| Compound | Space group | Case | Method | Remark | Result |
|---|---|---|---|---|---|
| Pt3Sb2 | Ibam, #72 | crystal structure from r2SCAN, cell edges c, a, b in order of increasing length | GGA-PBEsol | - | Sharvin conductance per unit area through the (001) plane 0.337 ×10¹⁵ S/m²; Sharvin conductance per unit area through the (100) plane 0.280 ×10¹⁵ S/m²; Sharvin conductance per unit area through the (010) plane 0.318 ×10¹⁵ S/m²; Sharvin conductance per unit area through the (110) plane 0.315 ×10¹⁵ S/m²; Sharvin conductance per unit area through the (101) plane 0.319 ×10¹⁵ S/m²; Sharvin conductance per unit area through the (011) plane 0.342 ×10¹⁵ S/m² |
| Al | Fm-3m, #225 | - | RPBE | not checked against measurements | Sharvin conductance per unit area through the (001) plane 1.52 ×10¹⁵ S/m²; Sharvin conductance per unit area through the (110) plane 1.44 ×10¹⁵ S/m²; Sharvin conductance per unit area through the (111) plane 1.46 ×10¹⁵ S/m²; ⟨G/A⟩ in the ballistic limit, averaged over all plane normals 1.47 ×10¹⁵ S/m² |